Zn-Si co-doped wurtzite GaN with 8.33% Zn and 8.33% Si on the cation sites, (0001) film at -2% biaxial strain, one quasi-random Ga40Zn4Si4N48 cell, uniform polarization reversal through the layered hexagonal structure / DFT (LDA) (remark: the same calculation in r2SCAN+rVV10 missed its lab check; real films switch at far lower fields) / Ec,int from the path's maximum slope, forward direction: 53.7 MV/cm / Ec,int from the path's maximum slope, backward direction: 55.6 MV/cm
Ba-doped polar orthorhombic HfO₂ (Pca2₁) with Ba on 6.25% of cation sites and charge-compensating vacancies on 3.12% of O sites, (001) film at -2% biaxial strain, one quasi-random Hf30Ba2O62 cell, uniform polarization reversal with oxygen crossing the cation planes, through Pbcm / DFT (r2SCAN) (remark: the same calculation in r2SCAN+rVV10 missed its lab check; real films switch at far lower fields) / Ec,int from the path's maximum slope, forward direction: 20.5 MV/cm / Ec,int from the path's maximum slope, backward direction: 17.3 MV/cm